DFT results

Q: What does r2SCAN meta-GGA give for CdGa4P4Se in R3m (+1% axial strain along [0001] at fixed cross-section)?
A: The calculated E_gap is 1.60 eV.